formula & symmetry & method & TDDFT principal electron energy-loss peak position [eV] \\
\hline
BHS$_{2}$ & Cc, #9 & time-dependent LDA & 21.8 \\
CoB & Pnma, #62 & time-dependent r2SCAN & 27.3 \\